DFT results

PBE0-D3(BJ) run on gaseous TaI3 finished: shortest Ta-I distance (centre to ligand) = 2.602 Å, longest Ta-I distance (centre to ligand) = 2.622 Å, intrinsic atomic orbital charge on the central Ta = 0.68 e, Bader charge on the central Ta = 1.42 e
ωB97X-D3(BJ) run on gaseous TaI5⁻, doublet, anion of: tantalum pentaiodide finished: shortest Ta-I distance (center to ligand) = 2.649 Å, longest Ta-I distance (center to ligand) = 2.720 Å, smallest I-Ta-I angle = 89 degrees, largest I-Ta-I angle = 178 degrees